First-principles data

crystal	system	method	remark	energy of the transition state relative to the neutral passivated site alone and H2O in the gas [eV]
a Ge dangling bond (backed by two Si and one Ge) near the interface of SiO2 on relaxed Si0.5Ge0.5(001)	1.4 Å into the Si0.5Ge0.5 from interface 1, total charge 0, reaction: Ge-Cl + H2O → Ge-OH + HCl	RPBE	one path at one site in one model; an end point may not be fully relaxed; more than one step, with one saddle converged; not checked against measurements	1.68